According to PBE+D3(BJ), Al2AsP (P-4m2) (remark: doubtful: it includes the strain energy of another functional's geometry) has an alloy formation enthalpy from the F-43m parent compounds AlAs and AlP of 6.978 meV atom⁻¹.